According to r2SCAN meta-GGA, a Zn atom (bonded to 3 O; to 4 O without the defect; 3.51 Å from the defect) at an O vacancy holding two H (charge +2; as one H on metal and a hydroxyl; the missing O was bonded to 1 In and 3 Zn; nearest metals In at 2.0 Å, Zn at 2.1 Å, Zn at 2.3 Å, Zn at 2.8 Å and Zn at 3.1 Å) in amorphous multicomponent oxide with In, Ga and Zn cations in a mole ratio of 3:1:1 (remark: not checked against measurements; a learned potential made the glass; without the cell's charged background, about 0.2 eV higher per unit of positive charge; with the core hole its sign may differ) has an initial-state Zn 1s core-level binding energy shift relative to the Zn average in the defect-free film of 0.54 eV and a defect-induced initial-state shift in the Zn 1s binding energy of the same atom of 0.64 eV.
At the r2SCAN+rVV10 level, a wurtzite GaN(0001) film sandwiched between O-terminated IrO2(101) electrodes under short-circuit conditions (8 cation planes thick, rutile IrO2 strained to fit the film, single domain, planes counted from the interface that the polarization points away from) (remark: not checked against measurements; the electrode is strained by up to 5.6%; an interface reacted) shows an out-of-plane polar cation–anion displacement in cation layer 7 of 0.65 Å and an out-of-plane polar cation–anion displacement in cation layer 8 of 0.65 Å.
At the HSE06 hybrid DFT level, Zr on W's site in free-standing monolayer 2H-WSe2 (remark: such sites, shapes and spins missed their lab check) shows a nearest-neighbor Zr–Se distance in charge state +1 of 2.64 Å, a Bader net charge on zirconium in charge state +1 of 1.82 e, a nearest-neighbor Zr–Se distance in charge state 0 of 2.62 Å, a Bader net charge on zirconium in charge state 0 of 1.80 e, a spin magnetic moment per supercell, charge state -1 of 1 Bohr magnetons and a nearest-neighbor Zr–Se distance in charge state -1 of 2.60 Å.
According to HSE06 (relaxed in HSE06), one added water molecule (whole or as two hydroxyls) in amorphous In-Ga oxide (In:Ga = 1:5) (at a site beside a void where it rests at charge 0 as two hydroxyls, with O bonded to Ga at 1.96 Å, Ga at 2.25 Å, In at 2.31 Å, and O bonded to Ga at 1.91 Å, Ga at 1.96 Å, Fermi level at the conduction band minimum, against water vapour) (remark: a learned potential made the glass; not checked against measurements, and a related check on crystals missed; without dispersion; one site in one model) has an energy required to form the defect in charge state 0 of -0.29 eV.